Calculated properties

Q: What does r2SCAN+rVV10 give for Ni2PdTe3 (P21/m)?
A: The imaginary part of the interband dielectric function at 3 eV is 6.3 and the imaginary part of the interband dielectric function at 5 eV is 6.3.

Q: What does r2SCAN+rVV10 give for C15H9N (Fdd2)?
A: The cell volume per atom is 10.0 Å^3/atom.

Q: What does r²SCAN give for Cu₂NiS₄ (Imma)?
A: The cell volume per atom is 16.0 Å^3/atom.

Task: estimate the r2SCAN+rVV10 result for AgSnSb (F4̄3m).
Answer: minimum Ag–Sb interatomic distance 2.93 angstrom and minimum Ag–Sn interatomic distance 2.93 angstrom

Q: What does r2SCAN+U+rVV10 give for Rb2MnCl4F2 (I4/mmm)?
A: The Mn quadrupolar coupling constant CQ (absolute value) is 39.4 MHz, the highest Mn NQR frequency is 11.8 MHz, the electric field gradient Vzz at Cl is 18.5 ×10²¹ V/m², the EFG asymmetry (Cl) is 0.02, the Cl quadrupolar coupling constant CQ (absolute value) is 36.5 MHz and the highest Cl NQR frequency is 18.2 MHz.

Q: What does r²SCAN give for SrZn2Sn2 (P4/nmm)?
A: The imaginary part of the interband dielectric function at 3 eV is 21 and the imaginary part of the interband dielectric function at 5 eV is 4.7.

Q: What does HSE06 give for SOCl₂ (P2₁/c)?
A: The computed bandgap energy is 4.85 eV.

Task: estimate the r²SCAN result for Ti₂CoPt (P2/m) (remark: metallic, and in good metals electrons carry most of the heat).
Answer: Pugh's ratio B/G 2.74, longitudinal speed of sound 5.01 km/s, transverse sound velocity 2.48 km/s, mean sound speed 2.78 km/s, Debye temp. 340 K and glass limit of κ_lat 0.94 W/m-K

Q: What does r2SCAN + spin-orbit coupling give for TlLuS₂ (P6₃/mmc)?
A: The spin-orbit-induced spin splitting in the valence band is 0.00 meV, the valence-band spin-splitting coefficient α is 0.00 eV Å, the conduction band spin-splitting energy is 0.00 meV and the linear spin-splitting coefficient of the conduction band is 0.00 eV Å.

Q: What does r²SCAN give for Sc₆GaTe₃S₂ (C2/m)?
A: The interband ε2 averaged over 800–2500 nm is 10.

Q: What does HSE06 give for NaTlInCl3 (P21/m)?
A: The computed bandgap energy is 1.28 eV.

Task: estimate the r²SCAN result for KNOF2 (Pnma).
Answer: elastic constant C44 9.7 GPa, elastic constant C55 7.1 GPa and elastic constant C66 12.9 GPa

Task: estimate the r2SCAN+rVV10 result for NpH₂Br (R3̄m).
Answer: net magnetization 0.00 μB/atom

Task: estimate the r²SCAN result for W₂Rh₉Ga (P4/mmm).
Answer: mean atoms-in-molecules (AIM) basin volume for W 12.9 Å³, mean atoms-in-molecules (AIM) basin volume for Rh 14.5 Å³ and mean atoms-in-molecules (AIM) basin volume for Ga 11.4 Å³

Task: estimate the r²SCAN result for Ba2Ga2Ge2P (C2/m).
Answer: density of states at the Fermi level 0.21 per eV per atom

Task: estimate the r²SCAN result for MgSnF4 (P-1).
Answer: Sn 5s orbital occupancy per atom 1.7, occupied Sn 5s band center relative to the valence band maximum -3.40 eV, Sn 5p orbital occupancy per atom 0.9, occupied Sn 5p band center relative to the valence band maximum -3.96 eV, F 2p orbital occupancy per atom 5.7 and occupied F 2p band center relative to the valence band maximum -4.05 eV